r²SCAN run on LuCu2ScO2Se2 in P4mm finished: electron band mass = 1.50 mₑ
r2SCAN+rVV10 run on C20H13Br2P in P-1 finished: electron band mass = 3.60 mₑ
r²SCAN run on Fr3YAs2O8 in P-3m1 finished: electron band mass = 0.38 mₑ
r²SCAN run on PbCu2(SeO3)2Br2 in Cmcm finished: electron band mass = 2.60 mₑ
r2SCAN+rVV10 run on Ce2LaRb3Te6 in C2/m finished: electron band mass = 25.00 mₑ
r2SCAN+U run on CrHfTaO6 in P42nm finished: electron band mass = 1.50 mₑ
r2SCAN+rVV10 run on RbCs2AsCl6 in Fm-3m finished: electron band mass = 0.79 mₑ
r²SCAN run on Na3Cm2(BO3)3 in Amm2 finished: electron band mass = 0.56 mₑ